CrIr3Ru2 [Amm2] | vdW-DF2 | density of states within about 0.2 eV of the Fermi energy: 0.797 states/eV per atom
cubic RuNiPtIn [F-43m] | SOGGA | lowest zone-center optical phonon frequency (negative if imaginary): 116.6 cm-1